DFT results

## BaYb₂NiO₅ (#71), +0.75% uniaxial strain along [001]
PBEsol results
remark: 4f moments left out
total magnetic moment per atom: 0.1 μB/atom

## Co (Fm-3m)
r2SCAN results
total magnetic moment per atom: 1.8 μB/atom
lab value: saturation moment per atom = 1.7 μB (fcc, approximate value)

## CaCrMnP2 (I-4m2)
optB86b-vdW results
total magnetic moment per atom: 0.6 μB/atom

## MnPt₂Se₆ (#12), spins ferromagnetic
LDA results
total magnetic moment per atom: 0.3 μB/atom

## Mn₂Fe₃Al₄ (#164), at 12 GPa
HSE06 results
remark: doubtful
total magnetic moment per atom: 1.1 μB/atom

## Y₂ZnMnO₆ (#12), spins ferromagnetic
r2SCAN results
total magnetic moment per atom: 0.3 μB/atom

## Co₄NiCu₃ (#166)
r2SCAN results
total magnetic moment per atom: 1.0 μB/atom

## α-Sr2CrO4 (I4/mmm), spins parallel
HSE06 results
total magnetic moment per atom: 0.3 μB/atom

## Bi₃RuSc₂O₉ (#164), on the lattice of Bi3RuFe2O9
r2SCAN results
total magnetic moment per atom: 0.1 μB/atom

## FeCl₂F₆ (#148)
PBEsol results
total magnetic moment per atom: 0.2 μB/atom

## MnGe₄S₅ (#79)
LDA results
remark: not the ground state
total magnetic moment per atom: 0.5 μB/atom

## Co2B (P63/mmc), on the lattice of Pt2B
PBEsol results
total magnetic moment per atom: 0.8 μB/atom
lab value: unstrained Co2B (I4/mcm): saturation moment per atom = 0.507 μB (printed per 3d atom)